Within SevenNet-0 (machine-learned potential), Ba6O5F (C2/m) is found to have a lowest optical phonon at the zone centre (negative if imaginary) of 56.63 cm⁻¹.

orthorhombic Ba2Sr2O3 (Cmm2, no. 35) was studied in AM05, where its transverse speed of sound in a polycrystal equals 1.654 km/s and its elastic Debye temperature equals 182.6 K.

A neutral vacant vanadium site (Va_V) (site 2 of 2) in orthorhombic V2FeGa (Ama2, no. 40) (relative to the pure elements, supercell of 32 atoms) was studied in r2SCAN meta-GGA, where its defect formation energy equals 2.81 eV.

orthorhombic ZrCoGe(001) (Pnma, no. 62) (10.7 Å thick layer) was studied in r2SCAN meta-GGA, where its surface energy equals 2.53 J/m2.

A neutral vacant Se site (Va_Se) (site 3 of 3) in monoclinic Pt2Se3Te (Pm, no. 6) (supercell of 24 atoms) was studied in HSE06+D3(BJ), where its density of states within about 0.4 eV of the Fermi level equals 0.249 states/eV per atom.

Within MACE-MPA-0 (machine-learned potential), hexagonal Sc2TiB6(10-10) (P6/mmm, no. 191) (13.9 Å thick layer) is found to have a surface energy of 2.70 J/m2.

Fe on the Mn site (Fe_Mn) in rhombohedral MnCr2SnO6 (R3, no. 146) (substituted fraction x = 1/4) was studied in r2SCAN meta-GGA (remark: doubtful: the run may have ended in a false, metastable or unconverged electronic or spin state), where its calculated widest gap near the Fermi level equals 1.349 eV and its calculated gap between filled and empty levels equals 0.000 eV.

A 2D slab of monoclinic ZrSnS2Se2 (Cm, no. 8) (2-layer slab) was studied in rev-vdW-DF2 (remark: doubtful), where its work function equals 6.26 eV.

orthorhombic SrLaAgSTe2 (Cmcm, no. 63) was studied in WC, where its hole mass (harmonic mean over directions) equals 0.505 m_e.

Within r2SCAN meta-GGA, a neutral vacant Sc site (Va_Sc) in tetragonal Sr2Sc2Bi2S (I4/mmm, no. 139) (supercell of 35 atoms) is found to have a density of states within about 0.4 eV of the Fermi level of 0.774 states/eV per atom.

Within HSE06 hybrid DFT, O substituting for H in Cs2LiMnH6 (P-3m1) (8.33% O) is found to have a calculated gap between filled and empty levels of 2.022 eV, a net spin moment of the cell of 5 μB and a largest spin moment on one atom of 2.301 μB.

Hf substituting for Co in Mn2CoGe (F-43m) (1 in 8) was studied in r2SCAN meta-GGA (remark: doubtful), where its density of states within about 0.4 eV of the Fermi level equals 0.444 states/eV per atom, its spin polarisation near the Fermi level equals -15.65 % and its net spin moment of the cell equals 63.45 μB.

tetragonal Ag2InGaTe4(100) (I-42m, no. 121) (15.7 Å thick layer) was studied in BEEF-vdW, where its ionization energy equals 4.79 eV.

Within HSE06 hybrid DFT, monoclinic HgSnS(010) (P21/m, no. 11) (9.9 Å thick layer) is found to have a calculated band gap of 0.34 eV.

Within r2SCAN+rVV10, a neutral vacant Pd site (Va_Pd) in monoclinic PdSnSe3 (C2/m, no. 12) (relative to the pure elements, supercell of 30 atoms) is found to have a defect formation energy of 2.27 eV.

A neutral V vacancy in CsVN2 (Fd-3m) (32-atom cell, from the pure elements) was studied in vdW-DF (remark: doubtful: it includes the strain energy of another functional's geometry), where its defect formation energy equals 11.10 eV.

orthorhombic CdHg2S3(100) (Imm2, no. 44) (10.4 Å thick layer) was studied in HSE06 hybrid DFT, where its surface energy equals 0.27 J/m2.

hexagonal YMnC2(11-20) (P63/mmc, no. 194) (8.4 Å thick layer) was studied in HSE06 hybrid DFT (remark: doubtful: it includes the strain energy of another functional's geometry), where its surface energy equals 2.04 J/m2.

monoclinic Ca6SeTe5 (C2/m, no. 12) was studied in DFT (PBEsol) (remark: without LO-TO splitting), where its top optical phonon equals 228 cm-1.

A neutral vacant Sc site (Va_Sc) (site 3 of 3) in monoclinic Sc5Se8 (C2/m, no. 12) (in the selenium-rich limit, using a cell of 26 atoms) was studied in r2SCAN meta-GGA (remark: doubtful: the cell, or its vacuum, may be too small for this result), where its defect formation energy equals 2.58 eV.

Within HSE06 hybrid DFT, rhombohedral Cd3Hg2SeTe4 (R3m, no. 160) is found to have a calculated widest gap near the Fermi level of 0.461 eV and a calculated gap between filled and empty levels of 0.461 eV.

Pt substituting for Pd (site 2 of 4) in Pd9Ni2Te (P4/mmm) (1 in 18) was studied in r2SCAN+rVV10 (remark: doubtful: the cells may be in different spin or electronic states, so their differences needn't come from the stated change), where its density of states within about 0.4 eV of the Fermi level equals 0.947 states/eV per atom, its spin polarisation near the Fermi level equals -31.45 %, its net spin moment of the cell equals 8.419 μB and its largest spin moment on one atom equals 1.168 μB.

B on the C site (B_C) (next to 4 Si) in triclinic Ge3Si11C2 (P1, no. 1) (substituted fraction x = 1/4) was studied in DFT (PBEsol), where its substitution energy equals -0.96 eV.

Within DFT (PBEsol), Cu on the Ir site (Cu_Ir) in A15 Nb3Ir (substituted fraction x = 1/8) is found to have a density of states within about 0.4 eV of the Fermi level of 0.807 states/eV per atom.

orthorhombic Mg3PtPd (Cmcm, no. 63) was studied in OFR2 (remark: doubtful: it includes the strain energy of another functional's geometry), where its energy of formation equals -0.64 eV/atom.

Within BEEF-vdW, rhombohedral W7Cr6 (R-3m, no. 166) is found to have a density of states within about 0.4 eV of the Fermi level of 1.038 states/eV per atom.

Sn on the Al site (Sn_Al) in tetragonal MnIr3Al2 (P4/mmm, no. 123) (substituted fraction x = 1/8) was studied in DFT (PBEsol), where its lattice constant a equals 2.985 Å, its lattice constant c equals 9.260 Å, its mean distance from the doped site to its 8 nearest neighbours equals 2.654 Å and its change in volume per atom equals 2.589 %.

A neutral vacant Zr site (Va_Zr) (site 1 of 3) in monoclinic Zr8CO3 (C2/m, no. 12) (supercell of 36 atoms) was studied in r2SCAN+SOC, where its density of states within about 0.4 eV of the Fermi level equals 0.587 states/eV per atom.

Within WC, AgSn5 (Cmmm) is found to have a density of states within about 0.2 eV of the Fermi level of 0.489 states/eV per atom.

Within HSE06 hybrid DFT, neutral interstitial Ag (Ag_i) in rhombohedral Ag6TeO8 (R-3, no. 148) (supercell of 30 atoms) is found to have a density of states within about 0.4 eV of the Fermi level of 0.195 states/eV per atom.

Within r2SCAN+SOC, La3Au3Zn8 (P-1) is found to have a density of states within about 0.4 eV of the Fermi level of 0.480 states/eV per atom.

Within PBEsol+D3, tetragonal Li2BaAs2(100) (I4/mmm, no. 139) (13.5 Å thick layer) is found to have an ionization energy of 2.87 eV.